Computed values

crystal, space group, case, functional, mean outward shift of the defect site's first shell of neighbours [Å], largest shift of a host atom [Å]
W2RuIrO8, Cmm2, "neutral Ru-on-W antisite (site 2 of 2), 24-atom cell", GGA-PBEsol, 0.045, 0.093
NiO (nickel oxide), "R-3m, rhombohedral", "neutral V_O, supercell of 28 atoms", GGA-PBEsol, -0.124, 0.129
ordered ZnS0.75Se0.25, "P3m1, trigonal", "neutral V_S (site 1 of 3), supercell of 32 atoms", r²SCAN, -0.218, 0.575
B1 lead selenide, -, "neutral V_Pb, supercell of 32 atoms", rev-vdW-DF2, 0.016, 0.066